First-principles data

| Compound | Case | Theory | Remark | Trap depth E$_{c}$ − E$_{t}$ (+/-) [eV] |
|---|---|---|---|---|
| nitrogen substituting for oxygen in amorphous InGaZnO$_{4}$ with a low density of 4.75 g/cm³ | threefold O site in the pristine host, with Ga at 1.82 Å and In at 2.07 and 2.17 Å | r²SCAN | a learned potential made the glass; not checked against measurements, and a related check on crystals missed; the RPA puts such levels lower in energy; one site in one model | 0.84 |